* tin antimonide (SnSb), slab model of the (100) surface, ~15 Å thick, outermost Sn replaced by Ge: PBEsol (remark: doubtful) electronic DOS in a window of about ±0.2 eV centered on the Fermi energy 0.411 states/eV per atom
* VTaC₂, slab model of the (112̄0) surface, roughly 9 Å in thickness, a {110} face of the cubic parent, outermost vanadium substituted with molybdenum: PBE electronic DOS in a window of about ±0.2 eV centered on the Fermi energy 0.468 states/eV per atom
* Ta3CN2 [Amm2], (010) surface, 4.6 Å film: PBE electronic DOS in a window of about ±0.2 eV centered on the Fermi energy 1.019 states/eV per atom
* CoNiGeSi [P21], (100) surface, 9.0 Å film: revPBE electronic DOS in a window of about ±0.2 eV centered on the Fermi energy 0.528 states/eV per atom
* CoCuGeSi [Pmc2₁], (010) surface plane, 17.2 Å thick film: PBEsol electronic DOS in a window of about ±0.2 eV centered on the Fermi energy 0.475 states/eV per atom
* Cu2Sb-type manganese aluminum germanide, (001) surface plane, 11.7 Å thick film: PW91 electronic DOS in a window of about ±0.2 eV centered on the Fermi energy 0.463 states/eV per atom, near-EF spin polarization 0.55 %, maximum local spin moment 2.019 μ_B
* IrPtGeSi [P2₁/m]: PBEsol electronic DOS in a window of about ±0.2 eV centered on the Fermi energy 0.153 states/eV per atom
* FeCoSi4 [R-3m], (11-20) surface, 3.8 Å film: PBEsol (remark: doubtful) electronic DOS in a window of about ±0.2 eV centered on the Fermi energy 0.795 states/eV per atom